amorphous phase of In-Ga-Zn-O with 2:1:3 cation stoichiometry, O atom (of a hydroxyl; neighbours In at 2.20 Å (which has 5 O), Zn at 2.26 Å (5 O), In at 2.40 Å (6 O); H at 1.005 Å; 1.0 Å from the defect) at interstitial H (charge +1; as a hydroxyl; nearest metals In at 2.5 Å, In at 2.6 Å, Ga at 2.6 Å, Zn at 2.7 Å and In at 2.7 Å) by LAK on r2SCAN geometries (remark: such values missed their lab check; a learned potential made the glass; the sign means little, as η is near 1) → C_Q(¹⁷O) -3.85 MHz, electric-field-gradient (EFG) asymmetry η 0.72
loss of one H atom from adsorbed CH3CH2OH to the Ir(111) surface, leaving CH3CH2O* and H*, at a chlorine precoverage of 7.8 atoms per nm², surface cell area 1.03 nm² by optB88-vdW//rev-vdW-DF2 (remark: the same calculation in rev-vdW-DF2 missed its lab check on clean surfaces' barriers; the layer rearranges into a higher form than its reference, and a lower one may exist; the search may have missed a lower arrangement of the layer) → forward barrier Ea,fwd, referenced to the adsorbed reactant 1.40 eV, reverse activation barrier from the separately adsorbed products 0.46 eV, Ea,app (from the gas-phase reactant) 0.60 eV, ΔEa,app (covered − clean), with gas-phase reference states 0.67 eV